DFT results

NbZrN2 [P-6m2] by GGA-PBEsol (remark: without LO-TO splitting) -> highest zone-center phonon frequency 654 cm⁻¹
TaMo [Pm-3m] by SevenNet-l3i5 (machine-learned potential) (remark: without LO-TO splitting) -> highest zone-center phonon frequency 158 cm⁻¹
NaAgCl2 [P4/mmm] by GGA-PBEsol -> lowest optical phonon at the zone centre (negative if imaginary) 50.35 cm⁻¹, mean electronic relative permittivity 3.997, long-wavelength refractive index (mean over directions) 1.999, birefringence (extraordinary less ordinary index) 0.005
Hf2ZrSe5Te [Cm], (100)-plane biaxial strain: -1.5% by PBE+D3(BJ) -> longest distance from Se to its first shell of neighbours 2.712 Å, strain normal to the (100) plane 1.248 %
Co4TiAl3 [Im-3m] by PW91 -> density of states within about 0.2 eV of the Fermi level 0.544 states/eV per atom, spin polarisation near the Fermi level 42.75 %, largest spin moment on one atom 0.238 μB
CdMnSe2 [R-3m], +1.2% biaxial strain in the (0001) plane by GGA-PBEsol -> strain normal to the (0001) plane -1.183 %
ordered MoS0.5Se1.5, two-dimensional crystal, uniaxial strain of +3.2% parallel to the shortest primitive vector, no Poisson relaxation by GFN1-xTB (tight binding) -> energy relative to the unstrained cell 7.568 meV/atom, uniaxial stress, positive in tension 2.262 N/m
MoSb2 [Pnnm] by GGA-PBEsol -> volume 23.0 Å³ per atom
ordered In0.5Al0.5N [R3m], uniaxial [0001] strain of +1.6% by GGA-PBE -> mean electron effective mass 0.09 electron masses
double perovskite Ba2YBiO6 [Fm-3m], in the unit cell of Ba2YNbO6 by HSE06@PBE -> computed band gap 4.14 eV
ordered Mg0.5Hg0.5F2 [Cmmm] by GGA-PBE -> lattice constant a 7.193 Å, lattice constant b 7.271 Å, lattice constant c 3.300 Å, density 5.790 g/cm³, mean distance to the nearest neighbour 2.074 Å, shortest distance from Mg to its first shell of neighbours 1.987 Å
Tm4Zr5Ni2P4 [P4/mbm] by GGA-PBE -> lattice constant a 12.36 Å, lattice constant c 3.766 Å
aluminium nitride [Fm-3m], (001)-plane biaxial strain: -3% by MEAM (force field) -> energy relative to the unstrained cell 29.31 meV/atom, mean in-plane stress, positive in tension -19.74 GPa
Ta2Nb3C2N3 [Amm2], +2% biaxial strain in the (001) plane, other dimensions held by r2SCAN meta-GGA -> mean distance to the nearest neighbour 2.255 Å, shortest distance from N to its first shell of neighbours 2.215 Å, longest distance from N to its first shell of neighbours 2.316 Å
Ag3AuCu2Sn2 [Amm2] by GGA-PBEsol -> volume 16.9 Å³ per atom
RuNiSi4 [P4/mmm], +1.5% biaxial strain in the (110) plane by SevenNet-l3i5 (machine-learned potential) (remark: doubtful: it relaxed to a cell whose proportions differ from the given one's by over 8%) -> energy relative to the unstrained cell 2.359 meV/atom, mean in-plane stress, positive in tension 1.886 GPa
PbSnCTe [R3m] by rVV10 (remark: doubtful) -> density of states within about 0.2 eV of the Fermi level 0.253 states/eV per atom
ZrPtS4 [C2/m] by rVV10 -> formation energy -0.99 eV per atom
ordered PbZr0.5Hf0.5O3 [I4mm] by TPSS -> hole mass (harmonic mean over directions) 0.559 m_e
CoAl2 [I4/mmm] by PW91 -> density of states within about 0.4 eV of the Fermi level 0.557 states/eV per atom
GaInAsSb [R3m] by DFT-LDA -> volume 27.6 Å³ per atom
2H-aluminum monophosphide, ε_biax = +2% in the (0001) plane, all other strains zero by revPBE+D3(BJ) -> computed smallest direct gap 2.277 eV [expt.: unstrained AlP (cubic, F-43m): smallest direct gap 3.6 eV (4.2 K, at Γ point)]
NbMoAs2 [P-6m2] by GGA-PBEsol -> volume 16.3 Å³ per atom
LiPd2FeO4 [C2/m] by PET-OMat-S (machine-learned potential) -> bulk modulus 105 GPa
rock salt carborundum by GGA-PBE (remark: doubtful: it includes the strain energy of another functional's geometry) -> energy relative to the P63mc structure 738.4 meV/atom
In3SbSeTe5 [Cm] by r2SCAN+D3(BJ) (remark: doubtful) -> density of states within about 0.2 eV of the Fermi level 0.158 states/eV per atom
Ta2VC3 [I4/mmm] by optB88-vdW (remark: doubtful: it includes the strain energy of another functional's geometry) -> formation energy -0.62 eV per atom
PbCrO2 [P4/mmm] by GGA-PBE -> net magnetic moment 0.00 μB per atom
ordered InSbSe0.5Te2.5 [Cm], in the unit cell of Bi2Sb2SeTe5 by DFT-LDA (remark: doubtful) -> density of states within about 0.2 eV of the Fermi level 0.247 states/eV per atom
K2Ca2AsBi [P4mm] by GGA-PBEsol -> volume 36.1 Å³ per atom
Co2Cu2Al [Imm2], uniaxial [100] strain of -1.5% by GGA-PBEsol -> lattice constant a 2.598 Å, lattice constant b 3.355 Å, lattice constant c 12.94 Å, density 8.006 g/cm³, mean distance to the nearest neighbour 2.458 Å, shortest distance from Co to its first shell of neighbours 2.422 Å
Sr2ZrPbO6 [P4mm], in the unit cell of Sr2ZrTiO6 by GGA-PBE -> mean distance to the nearest neighbour 2.143 Å, mean distance from the Pb site to its 6 nearest neighbours 2.067 Å